## Sr3HfTi2O9 (P4/mmm, #123), +6.75% shear strain between [100] and [001]
PBE results
remark: doubtful: the cell may not be fully relaxed
E_strain: 17.64 meV per atom

## HfSi4C3Ge2 (I-4m2), -3% uniaxial strain along [001], other dimensions held
PBEsol results
remark: doubtful
E_strain: 9.829 meV per atom

## RuPtNi2Ge4 (Pm, #6), +0.75% biaxial strain in the (010) plane
LDA results
remark: doubtful
E_strain: 0.655 meV per atom

## NaLiNb2O6 (R3), -0.8% biaxial strain in the (11-20) plane
PET-OMAD-S+D3(BJ) (machine-learned potential) results
E_strain: 1.056 meV per atom
average in-plane normal stress (+ tensile, − compressive): -1.924 GPa

## Mg2InVO6 (Cc, #9), +3% biaxial strain in the (001) plane, other dimensions held
r²SCAN results
E_strain: 16.37 meV per atom
average in-plane normal stress (+ tensile, − compressive): 7.323 GPa

## Mg2ZnO3 (P-3m1), -1% uniaxial strain along [0001]
PBE results
E_strain: 0.948 meV per atom
uniaxial tensile stress (negative in compression): -2.821 GPa

## Ga2AlBN4 (Pm, #6), -3% biaxial strain in the (001) plane
SevenNet-0 (machine-learned potential) results
E_strain: 24.24 meV per atom
average in-plane normal stress (+ tensile, − compressive): -13.54 GPa

## Al5P4As (Imm2), -1% uniaxial strain along [100]
PET-MAD-S 1.6 (machine-learned potential) results
E_strain: 0.809 meV per atom
uniaxial tensile stress (negative in compression): -1.240 GPa